Simulation summary

[RPBE] a single Ir adatom on Pd(111) (remark: the same calculation in r2SCAN+rVV10 missed its lab check on barriers; the slab's magnetism may be an artefact): surface migration energy by the hopping mechanism, easiest direction = 0.108 eV
[hybrid DFT (HSE06)] monoclinic HfO₂, Ti–Sn complex (TiHf–SnHf), charge +1, spin 1/2, about C1 symmetry, nucleus: O with 3 Hf at 2.03 to 2.15 Å, 2.72 Å from the atom with the most spin: ¹⁷O A_iso = -6.88 MHz, anisotropic ¹⁷O hyperfine coupling constant b (A∥ = a + 2b) = -6.90 MHz, ¹⁷O CQ = 0.81 MHz, asymmetry parameter η = 0.62, integrated spin magnetization in the atom's Voronoi volume = 0.038 electrons, Ns↑ − Ns↓ in the atom's PAW sphere = 0.001 electrons
[harmonic transition-state theory on r2SCAN+rVV10//rev-vdW-DF2] reaction Rh(acac)(cod)* → Rh(acac)* + cod* on Rh(111) precovered with 11.4 Al per nm², 1.57 nm² cell, acac: acetylacetonate, cod: 1,5-cyclooctadiene (remark: the same calculation in rev-vdW-DF2 missed its lab check on clean surfaces' barriers; the layer has a lower arrangement that the search missed; the barrier may be far too high, as the path may not begin at the reactant's lowest pose; the saddle has no imaginary mode on a rigid slab; the surface itself rearranges; the search may have missed a lower arrangement of the layer; the slab's lower magnetic state isn't used; may be too fast, as any rise to the separated fragments isn't counted): log10 γ at 300 °C, γ = reaction probability per gas-surface collision = 0.0
[PBE0-D3(BJ) on r2SCAN+rVV10 geometries] amorphous GeO2, one triplet O2 molecule, at one cell's lowest site, centred 2.76 Å from the nearest atom of the undisturbed glass, closest contact O to O 2.87 Å (remark: not checked against measurements; a learned potential made the glass; the search can miss sites where the gas takes an electron or reacts): E_sol (vs. free gas, < 0 if bound) = -0.15 eV
[harmonic transition-state theory on rev-vdW-DF2] the reaction Si3H8* → SiH3SiH2SiH2* + H* on Ni/Si-terminated NiSi(111) precovered with 8.6 CO per nm², 1.16 nm² cell (remark: this method missed its lab check on clean surfaces' barriers; the surface itself rearranges; the layer rearranges into a higher form than its reference, and a lower one may exist; the saddle is mainly another motion than the bond's breaking): lg(k_fwd/s⁻¹) at 200 °C = 1.0, lg(k_fwd/s⁻¹) at 300 °C = 3.0, lg(k_fwd/s⁻¹) at 400 °C = 4.3, log10 of the reverse rate coefficient in s⁻¹ per surface site at 300 °C, for unit coverages of the reacting species = -0.2, log10(reaction probability per collision from the gas) at 300 °C, site blocking by the layer ignored = -10.2
[HSE06 on r2SCAN geometries] amorphous Ga-Zn-O with Ga:Zn = 1:5, O atom (bonded to 4 Zn; 3.09 Å from the defect) at interstitial H (charge -1; as a hydroxyl; nearest metals Zn at 2.2 Å, Zn at 2.4 Å, Zn at 2.4 Å, Zn at 2.4 Å and Zn at 2.8 Å) (remark: such values missed their lab check; a learned potential made the glass; it may ionize in a larger cell; metals trap two of the electrons, and in HSE06 such forms are almost never as stable as charge +1; includes a lasting rearrangement of the glass): ¹⁷O quadrupole coupling constant (C_Q) = 1.07 MHz
[HSE06 on r2SCAN+rVV10 geometries] single-layer AgSbP₂Se₆ with the CuInP₂S₆ structure, relaxed from a polar start, dipole pointing down (remark: not checked against measurements; it has no polar well): vacuum-aligned VBM (top-side vacuum, at fractional distance 0.50 from Γ to M) = -5.888 eV, conduction band minimum at K relative to the top vacuum level = -3.834 eV
[DD-PBE0 on HSE06 geometries] Si, Zn–Pt complex (ZnSi–PtSi), charge -1, spin 1/2, about Cs symmetry, nucleus: Si with 1 Pt at 2.34 Å and 3 Si at 2.35 to 2.36 Å, 2.34 Å from the atom with the most spin (remark: sensitive to the k-mesh; rough, as it's sensitive to the k-mesh; the isotropic part lacks core polarization): ²⁹Si isotropic hyperfine coupling constant = -74.0 MHz, axial component b of the ²⁹Si hyperfine tensor (A∥ = a + 2b) = -19.7 MHz
[DFT-PBEsol] monoclinic (P21/c) HfO2 with N on 3.12% of the anion sites and H on 3.12% of the anion sites, stress-free, Hf32O60N2H2 cell: mean static k value at fixed strain = 18.0, minimum principal value of the static relative permittivity tensor at fixed strain = 15.3, intermediate principal clamped static permittivity ε^S = 18.9, highest principal static k value at fixed strain = 19.9
[optB88-vdW//rev-vdW-DF2] surface reaction IrF(ads) + H(ads) → Ir(ads) + HF(ads) on Ir(100) (remark: this method puts whole depositions too far uphill): surface reaction energy ΔE, each adsorbate in its own cell = 1.44 eV
[LAK with a full core hole on r2SCAN geometries] low-density non-crystalline InGaZnO₄ (mass density 5.53 g/cm³), O atom (neighbours Zn at 1.91 Å (which has 3 O), Ga at 1.93 Å (4 O), Zn at 2.12 Å (4 O), In at 2.26 Å (5 O); 2.48 Å from the defect) at an O vacancy (charge +2; the missing O was bonded to 2 In and 1 Zn; nearest metals In at 2.2 Å, In at 2.4 Å, Zn at 2.6 Å, Zn at 3.7 Å and Zn at 3.7 Å), 1 eV line broadening, absolute energy scale set by the measured peak of ZnO (remark: not checked against measurements; a learned potential made the glass): absolute height of the 1st of 2 peaks in the oxygen K-edge absorption spectrum = 1.31 Mb, O K-edge absorption cross section at the 2nd of 2 peaks = 0.74 Mb
[DD-PBE0 on HSE06 geometries] Ge, Co in an interstitial position (Coᵢ), at the measured lattice, charge +1, spin 1, about Td symmetry, nucleus: Ge with 4 Ge at 2.45 Å, 4.69 Å from the atom with the most spin, mean of 12 alike (remark: the isotropic part lacks core polarization): a_iso(⁷³Ge) = -1.99 MHz, b(⁷³Ge) (hyperfine tensor with A∥ = a + 2b) = -0.27 MHz
[hybrid DFT (HSE06)] an interstitial O2 molecule in amorphous Ga-Zn oxide (Ga:Zn = 5:1), at a site beside a void where it rests at charge 0 as a triplet O2 molecule, with O bonded to no metal, and O bonded to no metal (remark: a learned potential made the glass; not checked against measurements, and a related check on crystals missed; one site in one model): Ec − ε(0/2-) = 1.19 eV, Ec − ε(0/-) = 1.53 eV
[hybrid DFT (HSE06)] sapphire (Al₂O₃), Mg–C complex (MgAl–CO), lowest-energy structure taken separately for each charge (remark: not checked against measurements): lowest eigenvalue of the elastic dipole tensor in charge state +1, with the Fermi level at the VBM (positive for lattice expansion) = 5.7 eV, elastic dipole tensor, middle principal component, q = +1, EF at VBM, positive if the defect expands the lattice = 12.4 eV, largest eigenvalue of the defect force-dipole tensor at charge +1, with the Fermi level at the valence band edge (positive when the defect expands the lattice) = 22.7 eV
[DD-RSH-CAM] zircon (ZrSiO₄), substitutional Pt impurity at the Si site (PtSi): Pt–O nearest-neighbour bond length for charge -1 = 1.92 Å, Pt dopant offset from the lattice site at q = -1 = 0.00 Å, Pt–O nearest-neighbour bond length for charge -2 = 1.98 Å, Pt dopant offset from the lattice site at q = -2 = 0.00 Å, Pt–O nearest-neighbour bond length for charge -3 = 1.94 Å, Pt dopant offset from the lattice site at q = -3 = 0.85 Å
[r2SCAN on HSE06 geometries] ordered Hf₀.₅Zr₀.₅O₂ in Pc, Y–F complex (YZr–FO), polar orthorhombic phase, Hf and Zr in alternate (001) planes, charge +1, spin 1/2, on the O site with 1 Hf and 2 Zr at a mean 2.11 Å, about C1 symmetry, nucleus: O with 2 Hf at 2.12 to 2.17 Å, 1 Y at 2.37 Å and 1 O at 2.39 Å, with the most spin (remark: a lower, rearranged state exists): ¹⁷O CQ = -9.47 MHz, integrated spin magnetization in the atom's Voronoi volume = 0.581 electrons
[vdW-DF2] OH on clean Nb(110), molecularly adsorbed at 0.81 per nm²: shortest bond from adsorbate O to surface Nb = 2.27 Å
[DFT-PBEsol] grain boundary diffusion of H along the Σ5 (210)[001] symmetric tilt grain boundary in fcc Ag (remark: the same calculation in r2SCAN missed its lab check): total activation energy for diffusion along [001] = 0.15 eV, total activation energy for diffusion along [12̄0] = 0.18 eV, change in diffusion activation energy from bulk to boundary (direction of lowest activation energy) = -0.11 eV, Ea,gb(min) − Ea,bulk + ΔE_seg = -0.26 eV
[r2SCAN molecular dynamics] rearranged form of bare β-Si3N4(0001), one impact of a neutral 25 eV Cl atom, incident along the normal, aimed at a point 0.1 Å from the highest Si atom, on a line that passes 0.10 Å from Si 0.6 Å below the top and 1.66 Å from N at the top, slab at 0 K, depths below the host's highest atom, negative above it (remark: one trajectory, not a mean): depth of the projectile at t = 63.7 fs = -1.07 Å, depth of the projectile at t = 96.8 fs = -1.28 Å, depth of the projectile at t = 173 fs = -1.38 Å, depth of the projectile at t = 200.7 fs = -1.59 Å, depth of the projectile at t = 225.7 fs = -1.69 Å, depth of the projectile at t = 295.9 fs = -1.78 Å
[DFT (r2SCAN)] amorphous indium gallium zinc oxide with an atomic ratio of In:Ga:Zn = 1:2:1, O atom (bonded to 1 In, 2 Ga and 1 Zn; 2.51 Å from the defect) at an O vacancy with one H 3.5 Å away (charge -1; as H on metal; the missing O was bonded to 1 In and 2 Ga; the metals nearest to the vacant site are In at 1.5 Å, Ga at 1.7 Å, In at 2.6 Å, Ga at 2.9 Å and Ga at 3.2 Å) (remark: such values missed their lab check; a learned potential made the glass; metals trap two of the electrons, and in HSE06 such forms are almost never as stable as charge +1): ¹⁷O quadrupole coupling constant (C_Q) = 1.55 MHz, electric field gradient asymmetry parameter = 0.52
[r2SCAN+rVV10] bilayer of PtSSe (S-Pt-Se from the bottom) on GaS sliding from AbbA BcA to AbbA CaB stacking, stacking listed bottom to top, anions in uppercase, layers strained to a common in-plane lattice constant (remark: not checked against measurements; the shear stress is rough): peak interlayer shear stress (out of AbbA BcA stacking) = 419 MPa
[RPBE ΔSCF on r2SCAN+rVV10 geometries] bare (0001)-oriented cobalt surface, surface Co atom (bonded to 9 Co, and to N of the adsorbate; 0.2 Å above the adsorbate-free surface's top heavy atom) beside intact adsorbed NF3, adsorption density 1.19 nm⁻² (remark: its lab check passed, but had no case like this; at best metastable, as a reacted form is lower; about the mean of a spin-split line): ΔBE(Co 2p3/2) vs. the substrate peak = -0.10 eV
[hybrid DFT (HSE06)] O vacancy with added H near the amorphous Al₂O₃/amorphous SiO₂ interface, within non-crystalline Al₂O₃, 0.5 Å from interface no. 2 (remark: one site in one model): net spin magnetic moment in charge state -1 = 0.00 μ_B, shortest bond length of the H atom, to Al, charge state -1 = 1.638 Å, q_IAO(H), charge state -1 = -0.27 e
[DFT (r2SCAN)] monoclinic (P21/c) Hf0.5Zr0.5O2 with Tb on 18.8% of the cation sites and compensating vacancies on 4.69% of the O sites, stress-free, one quasi-random Hf13Zr13Tb6O61 cell (remark: not checked against measurements; the polar phase is strongly distorted; a more distorted form of the stress-free polar phase is lower): relative energy with respect to the ferroelectric Pca2_1 phase = -20.6 meV per formula unit
[RPBE] an In dangling bond (backed by two As and one O) near the interface of HfO2 on In-terminated InAs(001), 0.3 Å into the InAs from interface 1, the upper cation-terminated (001) face of InAs against HfO2, total charge 0, reaction: among the atoms of In• + HF, a step that breaks As-In and F-H and forms As-H (remark: one path at one site in one model; a more direct path may be much lower; not checked against measurements): energy at the top of the minimum-energy path relative to the unreacted neutral dangling bond and isolated HF = 1.01 eV
[G0W0@ωB97X-D3(BJ)//ωB97X-D3(BJ)] gaseous Zn(OH), name: hydroxozinc (remark: not checked against measurements): EB of occupied level 7 (numbered from the HOMO, degenerate levels grouped) = 17.8 eV, EB of occupied level 8 (numbered from the HOMO, degenerate levels grouped) = 29.3 eV
[DD-RSH-CAM] 3R-MoS₂ in R3m, substitutional Ba impurity at the Mo site (BaMo) (remark: a further charge may be stable): most positive stable charge state = 0.00 e
[r2SCAN-D4/SMD//B3LYP-D4] the aqueous cleavage of the Zr-O bond of Zr(OH)F2-OZr(OH)3 (a cluster model of ZrO2) by HF2⁻, 3 further explicit waters, etchant at 1 mol/L, a path on which the metal first binds the new group (remark: this method missed its lab check; includes the metal's uptake of water; the metal may hold too few waters; forms with a further bridge, which can be much lower, were left out): Gibbs free energy of the reactant complex relative to the separated reactants at 25 °C = -81.6 kJ/mol, Gibbs free energy difference ΔG at 25 °C of transition state 1 (Zr-F formation accompanied by H transfer) with respect to the sum of the isolated reactants = -67.6 kJ/mol, ΔG(INT1) at 25 °C relative to separated reactants (scissile bond intact, incoming non-water ligand coordinated to the metal) = -134.1 kJ/mol, Gibbs energy of the second transition state relative to the separated reactants (Zr-F forms, Zr-O breaks and H transfer, 25 °C) = -103.7 kJ/mol, second-intermediate free energy referenced to the free reactants (bond not yet broken, entering group other than water bonded to the metal, 25 °C) = -159.4 kJ/mol, ΔG(separated reactants → Zr-O cleavage TS3) at 25 °C = -117.1 kJ/mol
[DFT (r2SCAN)] InAl3P4 in P-43m, interstitial C, an ordered alloy: Bader charge on C for defect charge state q = +2 = -1.97 e, Bader charge on C for defect charge state q = +1 = -2.03 e, Bader charge on C for defect charge state q = 0 = -2.32 e, Bader charge on C for defect charge state q = -1 = -2.12 e
[rev-vdW-DF2//r2SCAN+rVV10] Cl₂ on Si₀.₅Ge₀.₅(100) where every dimer has OH on its Si atom and H on its Ge atom, these alternating sides along the row, coverage 0.82 per nm², reacted: split into Cl (on Ge) and Cl (on Si), 1 Cl-Cl bond opened (remark: not checked against measurements; one random arrangement of the alloy; other products may be lower): adsorption energy of the reacted state relative to the gas-phase molecule (negative if exothermic) = -3.48 eV
[DFT (r2SCAN)] zinc-blende InP in F-43m, C migration by the interstitial mechanism, path: the lowest for long-range travel, charge 0 (remark: a change of spin could lower the barrier; this method missed its lab check): lowest principal component of the activation elastic dipole tensor, transition state minus the orientation average of the ground state (positive if the crystal expands) = -5.1 eV, middle eigenvalue of ΔP = P_saddle − ⟨P_ground state⟩, with ⟨ ⟩ the average over orientations (positive for lattice expansion) = -2.1 eV, largest eigenvalue of ΔPij = Pij(saddle) − ⟨Pij(ground state)⟩ averaged over orientations (positive for lattice expansion) = 5.2 eV
[G0W0@ωB97X-D3(BJ)//ωB97X-D3(BJ)] gaseous SiF3(OSiMe3), name: trifluoro(trimethylsiloxy)silane (remark: not checked against measurements): EB of occupied level 16 (numbered from the HOMO, degenerate levels grouped) = 20.3 eV, EB of occupied level 17 (numbered from the HOMO, degenerate levels grouped) = 22.5 eV, EB of occupied level 18 (numbered from the HOMO, degenerate levels grouped) = 23.5 eV, EB of occupied level 19 (numbered from the HOMO, degenerate levels grouped) = 31.5 eV, EB of occupied level 20 (numbered from the HOMO, degenerate levels grouped) = 37.7 eV, EB of occupied level 21 (numbered from the HOMO, degenerate levels grouped) = 38.5 eV